Simulation summary

the aqueous equilibrium [V(H2O)6]³⁺ ⇌ [V(OH)(H2O)5]²⁺ + H⁺ by PBE0-D3(BJ)/SMD//B3LYP-D4 with no outer waters and a literature proton hydration energy (remark: the same calculation in ωB97M-V/SMD missed its lab check; the method's mean absolute error on like measurements is 4.1 log units) -> pKa (25 °C) -5.4